DFT results

1. CsInCdCl6 (cesium indium cadmium chloride) in P312, #149: DFT-PBEsol enthalpy of formation -1.39 eV atom⁻¹
2. CH4 (methane) in I-43m, #217: optB88-vdW enthalpy of formation -0.24 eV atom⁻¹